Calculated properties

As5 Te1 Y6 (C2/m) by r2SCAN+rVV10 → unscreened plasma energy of free electrons 3.27 eV, lowest plasmon 0.97 eV, width of clear window above plasmon 0.50 eV, sunlight absorbed by an opaque piece 64 %, daylight through a 10 nm film 40 %, width of hyperbolic range 0.00 eV